Computed values

Calculations on *SiH₃Br → *SiH₂Br + *H over Mo(110) with optB88-vdW//rev-vdW-DF2 (remark: the same calculation in rev-vdW-DF2 missed its lab check; it probably has a faster way to split; no saddle was found on the path) yield an energy of the proposed path's top above the adsorbed reactant of 0.00 eV and an energy of the proposed path's top relative to the gas-phase reactant of -2.37 eV.

Calculations on the surface reaction MoOBr₃_ads → MoBr₃_ads + O_ads on tetragonal MoSi₂(110) terminated by both Mo and Si atoms with r2SCAN+rVV10//rev-vdW-DF2 (remark: the same calculation in rev-vdW-DF2 missed its lab check; no saddle, as the path falls straight to the products) yield an energy of the proposed path's top above the adsorbed reactant of 0.45 eV.

Calculations on the reaction NbF3* → NbF2* + F* on Si-terminated NbSi2(10-12) with optB88-vdW//rev-vdW-DF2 (remark: the same calculation in rev-vdW-DF2 missed its lab check; the surface itself rearranges; no saddle, as the path falls straight to the products) yield an energy of the proposed path's top above the adsorbed reactant of 0.12 eV.

Calculations on the reaction Rh(CH2CHCH2)3* → Rh(CH2CHCH2)2* + CH2CHCH2* on Si-terminated MnP-type RhSi(011) (axes b < a < c) with r2SCAN+rVV10//rev-vdW-DF2 (remark: the same calculation in rev-vdW-DF2 missed its lab check; no saddle, and the path may rise further) yield an energy of the proposed path's top above the adsorbed reactant of 0.31 eV and an energy of the proposed path's top relative to the gas-phase reactant of -1.20 eV.

With optB88-vdW//rev-vdW-DF2, we obtain for CHCCHCHC(ads) → CCHCHC(ads) + CH(ads) on Ir(111) (remark: the same calculation in rev-vdW-DF2 missed its lab check; no saddle, as the path falls straight to the products) an energy of the proposed path's top above the adsorbed reactant of 0.99 eV.

Calculations on CH₃CH(CH₂)CH₃ ligand loss from Al(CH₃CH(CH₂)CH₃)(CH₃)* to give Al(CH₃)* and CH₃CH(CH₂)CH₃* on aluminum-terminated γ-TiAl(110) with r2SCAN+rVV10//rev-vdW-DF2 (remark: the same calculation in rev-vdW-DF2 missed its lab check; no saddle, as the path falls straight to the products; the slab's lower magnetic state isn't used) yield an energy of the proposed path's top above the adsorbed reactant of 0.07 eV.

Calculations on *PH₂ → *PH + *H over Rh(211) with optB88-vdW//rev-vdW-DF2 (remark: the same calculation in rev-vdW-DF2 missed its lab check; no saddle, as the path falls straight to the products) yield an energy of the proposed path's top above the adsorbed reactant of 0.29 eV.

With optB88-vdW//rev-vdW-DF2, we obtain for Co(CO)₂(a) → Co(CO)(a) + CO(a), CoSi₂(110), Co/Si termination (remark: the same calculation in rev-vdW-DF2 missed its lab check; no saddle was found on the path) an energy of the proposed path's top above the adsorbed reactant of 0.22 eV.